Calculated properties

1. In in place of one Mo atom 1.7 Å below the Si-terminated hexagonal MoSi2(10-11) surface, In relaxes off the site: BEEF-vdW on rescaled rev-vdW-DF2 geometries (remark: the same calculation in rev-vdW-DF2 missed its lab check on pure metals) substitution energy (In taken from gaseous InH3 minus 3/2 H2, Mo returned to solid Mo) -0.09 eV, segregation energy (from the like site 4.6 Å deep, negative if this site is favored) -2.91 eV